Computed values

compound  symmetry  case  method  remark  highest optical phonon frequency at Γ [cm-1]
Ba2ScBiO6  R-3, No. 148  ε_biax = -1% in the (0001) plane  HSE  doubtful; without LO-TO splitting  748
MgMoSe4  C2/c, No. 15  ε_biax = +1.5% in the (010) plane  r2SCAN+rVV10  without LO-TO splitting  335
EuCu2Sn2  C2/m, No. 12  lattice parameters set to CaCu2Sn2 values  r²SCAN  without LO-TO splitting  214
Cd4HgSSe4  R3m, No. 160  -  Stillinger-Weber (force field)  without LO-TO splitting  358